compound; symmetry; method; result
Hf2WCo3AlGe2; Pm; PET-OMat-S (machine-learned potential); formation enthalpy -0.4 eV/atom
Ca₂Al₂Te₅; P-3m1; rev-vdW-DF2; softest optical mode frequency at q = 0 (negative if unstable) 26.83 cm⁻¹
MoSiO₂; P3m1; rev-vdW-DF2; volume 12 Å³ per atom
La₂AgSi; Fm-3m; PBEsol; softest optical mode frequency at q = 0 (negative if unstable) 72.79 cm⁻¹